Computed values

BeSn<sub>2</sub>ZnTe<sub>4</sub> in C2/m, No. 12 by DFT-PBEsol → shortest distance from Be to its first shell of neighbours 2.703 Å, longest distance from Be to its first shell of neighbours 2.739 Å